DFT results

Compound, Case, Theory, Remark, Local magnetic moment on the Li atom from Hirshfeld partitioning [μ_B], Spin moment of the whole cell (N↑ − N↓) [μ_B]
"Li adatom on a free-standing 1T-HfS2 monolayer with a nearest-neighbour S divacancy across the layer, one vacancy in the top and one in the bottom face", at the top of the penetration barrier, r2SCAN+rVV10, the spin state depends on the k-mesh, 0.01, 1
lone Li atom on a substrate-free pristine 1H-WSe2 single layer, at the relaxed adatom position, r2SCAN+rVV10, the spin state depends on the k-mesh, 0.00, 1
"one Li atom on free-standing monolayer 1H-MoS2 with a 21.8° tilt boundary of pentagons and heptagons, with S-S bonds", at the transition state for passing through, r2SCAN+rVV10, the spin state depends on the k-mesh, 0.00, 3
one Li atom on substrate-free graphene with a V6 hole (one C6 ring removed) and one H attached to each of its 6 rim atoms, at the relaxed adatom position, r2SCAN+rVV10, the spin state depends on the k-mesh, 0.00, 0